compound  space group  case  experiment  functional  remark  result
Na$_2$TaNbO$_6$  Fm$\bar{3}$m  -  -  DFT-PBE  -  polycrystalline shear modulus in the Voigt-Reuss-Hill approximation 107.6 GPa; Young's modulus (Voigt–Reuss–Hill average) 271.1 GPa; second-order elastic constant C$_{11}$ 420.6 GPa; second-order elastic constant C$_{12}$ 71.93 GPa; second-order elastic constant C$_{44}$ 77.09 GPa
GeSi$_5$N$_8$  Pm  -  -  PET-OMat-S+D3(BJ) (machine-learned potential)  -  polycrystalline shear modulus in the Voigt-Reuss-Hill approximation 107.7 GPa; Young's modulus (Voigt–Reuss–Hill average) 279.0 GPa; Poisson's ratio ν$_H$ in the Hill approximation 0.295; Vickers hardness (empirical model) 16.27 GPa; aggregate compressional wave velocity V$_P$ 10.17 km/s; shear sound speed (polycrystalline) 5.483 km/s
zinc-blende SiGe  F$\bar{4}$3m  -  -  Tersoff (force field)  -  polycrystalline shear modulus in the Voigt-Reuss-Hill approximation 56.96 GPa; Young's modulus (Voigt–Reuss–Hill average) 140.1 GPa; ΔE (vs. P3m1 phase) -0.92 meV/atom
wurtzite AlSb  P63mc  on the lattice of GaSb  unstrained AlSb (F-43m): shear modulus 33 GPa (polycrystal, 298 K); unstrained AlSb (zincblende, F-43m): Young's modulus 79.4 GPa (isotropic polycrystal average)  PET-MAD-S 1.6+D3(BJ) (machine-learned potential)  -  polycrystalline shear modulus in the Voigt-Reuss-Hill approximation 26.67 GPa; Young's modulus (Voigt–Reuss–Hill average) 69.38 GPa; second-order elastic constant C$_{11}$ 97.01 GPa; second-order elastic constant C$_{12}$ 44.12 GPa; second-order elastic constant C$_{13}$ 31.37 GPa; second-order elastic constant C$_{33}$ 114.3 GPa
In3PAs2  I-4m2  -  -  GFN1-xTB (tight binding)  -  polycrystalline shear modulus in the Voigt-Reuss-Hill approximation 16.86 GPa; Young's modulus (Voigt–Reuss–Hill average) 46.06 GPa; second-order elastic constant C$_{11}$ 84.23 GPa; second-order elastic constant C$_{12}$ 37.80 GPa; second-order elastic constant C$_{13}$ 49.73 GPa; second-order elastic constant C$_{33}$ 72.93 GPa
manganese metagermanate (MnGeO$_3$)  R3c  -  -  PET-OMat-S (machine-learned potential)  -  polycrystalline shear modulus in the Voigt-Reuss-Hill approximation 90.48 GPa; Young's modulus (Voigt–Reuss–Hill average) 229.6 GPa; second-order elastic constant C$_{11}$ 329.4 GPa; second-order elastic constant C$_{12}$ 139.1 GPa; second-order elastic constant C$_{13}$ 80.86 GPa; second-order elastic constant C$_{33}$ 254.5 GPa
PbTiN$_2$  R$\bar{3}$m  -  -  PET-OMat-S (machine-learned potential)  -  polycrystalline shear modulus in the Voigt-Reuss-Hill approximation 80.62 GPa; Young's modulus (Voigt–Reuss–Hill average) 204.7 GPa; second-order elastic constant C$_{11}$ 286.4 GPa; second-order elastic constant C$_{12}$ 89.00 GPa; second-order elastic constant C$_{13}$ 74.76 GPa; second-order elastic constant C$_{33}$ 281.7 GPa
wurtzite CdTe  P63mc  -  CdTe (F-43m): shear modulus 14 GPa (polycrystal, 298 K), Young's modulus 36.5 GPa (polycrystal, 298 K, hot-pressed)  Stillinger-Weber (force field)  -  polycrystalline shear modulus in the Voigt-Reuss-Hill approximation 19.95 GPa; Young's modulus (Voigt–Reuss–Hill average) 51.78 GPa; second-order elastic constant C$_{11}$ 70.61 GPa; second-order elastic constant C$_{12}$ 30.38 GPa; second-order elastic constant C$_{13}$ 26.97 GPa; second-order elastic constant C$_{33}$ 74.12 GPa
Hg2SSe  P3m1  -  -  DFT-PBE  doubtful  polycrystalline shear modulus in the Voigt-Reuss-Hill approximation 13.71 GPa; Young's modulus (Voigt–Reuss–Hill average) 37.38 GPa; second-order elastic constant C$_{11}$ 64.33 GPa; second-order elastic constant C$_{12}$ 41.02 GPa; second-order elastic constant C$_{13}$ 30.83 GPa; second-order elastic constant C$_{33}$ 76.89 GPa
AgCu$_5$Sb$_2$  Amm2  -  -  SevenNet-l3i5 (machine-learned potential)  -  polycrystalline shear modulus in the Voigt-Reuss-Hill approximation 16.54 GPa; Young's modulus (Voigt–Reuss–Hill average) 46.66 GPa
ZnHg$_5$S$_6$  Pm  -  -  SevenNet-l3i5+D3(BJ) (machine-learned potential)  -  polycrystalline shear modulus in the Voigt-Reuss-Hill approximation 12.88 GPa; Young's modulus (Voigt–Reuss–Hill average) 35.97 GPa; Poisson's ratio ν$_H$ in the Hill approximation 0.396; aggregate compressional wave velocity V$_P$ 3.260 km/s; shear sound speed (polycrystalline) 1.353 km/s; Debye temperature derived from elastic moduli 156.3 K
AgGaSn2O6  R3  -  -  SevenNet-0 (machine-learned potential)  -  polycrystalline shear modulus in the Voigt-Reuss-Hill approximation 46.69 GPa; Young's modulus (Voigt–Reuss–Hill average) 125.9 GPa; second-order elastic constant C$_{11}$ 249.2 GPa; second-order elastic constant C$_{12}$ 135.6 GPa; second-order elastic constant C$_{13}$ 84.65 GPa; second-order elastic constant C$_{33}$ 177.9 GPa
Ga$_3$PAs$_2$  P3m1  same cell size and shape as In$_3$PAs$_2$  -  DFT-PBEsol  doubtful: the k-mesh, or the interpolation on it, may be too coarse  polycrystalline shear modulus in the Voigt-Reuss-Hill approximation 29.94 GPa; Young's modulus (Voigt–Reuss–Hill average) 60.43 GPa; second-order elastic constant C$_{11}$ 61.63 GPa; second-order elastic constant C$_{12}$ 2.40 GPa; Poisson's ratio ν$_H$ in the Hill approximation 0.009; aggregate compressional wave velocity V$_P$ 3.908 km/s
4H-germanium  -  -  Ge (Fd-3m): shear modulus 55.7 GPa (isotropic average), Young's modulus 128 GPa  GFN1-xTB (tight binding)  -  polycrystalline shear modulus in the Voigt-Reuss-Hill approximation 30.20 GPa; Young's modulus (Voigt–Reuss–Hill average) 79.16 GPa; second-order elastic constant C$_{11}$ 112.0 GPa; second-order elastic constant C$_{12}$ 54.98 GPa; second-order elastic constant C$_{13}$ 42.78 GPa; second-order elastic constant C$_{33}$ 121.8 GPa
ZrSSe  P3m1  -  -  rev-vdW-DF2  -  polycrystalline shear modulus in the Voigt-Reuss-Hill approximation 25.65 GPa; Young's modulus (Voigt–Reuss–Hill average) 62.66 GPa; second-order elastic constant C$_{11}$ 126.0 GPa; second-order elastic constant C$_{12}$ 26.20 GPa; second-order elastic constant C$_{13}$ 10.30 GPa
Ag$_3$Cu$_3$Sn$_2$  Pmm2  -  -  PET-OMat-S (machine-learned potential)  -  polycrystalline shear modulus in the Voigt-Reuss-Hill approximation 16.89 GPa; Young's modulus (Voigt–Reuss–Hill average) 47.53 GPa; Poisson's ratio ν$_H$ in the Hill approximation 0.407; aggregate compressional wave velocity V$_P$ 3.438 km/s; shear sound speed (polycrystalline) 1.361 km/s; Debye temperature derived from elastic moduli 178.2 K
HfZrCN  Pm  -  -  PET-OMat-S (machine-learned potential)  -  polycrystalline shear modulus in the Voigt-Reuss-Hill approximation 160.7 GPa; Young's modulus (Voigt–Reuss–Hill average) 392.4 GPa; Poisson's ratio ν$_H$ in the Hill approximation 0.221; aggregate compressional wave velocity V$_P$ 6.723 km/s; shear sound speed (polycrystalline) 4.022 km/s; Debye temperature derived from elastic moduli 573.1 K
ZrWSi4  F222  -  -  PET-MAD-S 1.6 (machine-learned potential)  -  polycrystalline shear modulus in the Voigt-Reuss-Hill approximation 119.2 GPa; Young's modulus (Voigt–Reuss–Hill average) 285.7 GPa
SrFe2SnO6  P4/mmm  -  -  PET-OMat-S (machine-learned potential)  -  polycrystalline shear modulus in the Voigt-Reuss-Hill approximation 68.82 GPa; Young's modulus (Voigt–Reuss–Hill average) 177.5 GPa; second-order elastic constant C$_{11}$ 206.9 GPa; second-order elastic constant C$_{12}$ 106.4 GPa; second-order elastic constant C$_{13}$ 103.6 GPa; second-order elastic constant C$_{33}$ 225.9 GPa
ScMnCo  Imma  -  -  PET-OMat-S (machine-learned potential)  not the ground state  polycrystalline shear modulus in the Voigt-Reuss-Hill approximation 48.67 GPa; Young's modulus (Voigt–Reuss–Hill average) 130.3 GPa
CdHgZn$_2$S$_4$  P3m1  -  -  Stillinger-Weber (force field)  -  polycrystalline shear modulus in the Voigt-Reuss-Hill approximation 32.62 GPa; Young's modulus (Voigt–Reuss–Hill average) 86.49 GPa; second-order elastic constant C$_{11}$ 133.9 GPa; second-order elastic constant C$_{12}$ 59.41 GPa; second-order elastic constant C$_{13}$ 56.36 GPa; second-order elastic constant C$_{33}$ 132.2 GPa
CdHgS2  P-4m2  on the lattice of CdHgSe2  -  Stillinger-Weber (force field)  -  polycrystalline shear modulus in the Voigt-Reuss-Hill approximation 29.13 GPa; Young's modulus (Voigt–Reuss–Hill average) 72.05 GPa; second-order elastic constant C$_{11}$ 87.37 GPa; second-order elastic constant C$_{12}$ 18.87 GPa; second-order elastic constant C$_{13}$ 30.23 GPa; second-order elastic constant C$_{33}$ 76.82 GPa
ZrHfO$_4$  Cmmm  -  -  DFT-PBEsol  -  polycrystalline shear modulus in the Voigt-Reuss-Hill approximation 100.4 GPa; Young's modulus (Voigt–Reuss–Hill average) 261.4 GPa; shear sound speed (polycrystalline) 3.692 km/s; Debye temperature derived from elastic moduli 528.6 K
PbSi$_2$C$_3$  P3m1  -  -  PW91  -  polycrystalline shear modulus in the Voigt-Reuss-Hill approximation 111.9 GPa; Young's modulus (Voigt–Reuss–Hill average) 268.0 GPa; second-order elastic constant C$_{11}$ 318.6 GPa; second-order elastic constant C$_{12}$ 70.19 GPa; second-order elastic constant C$_{13}$ 47.66 GPa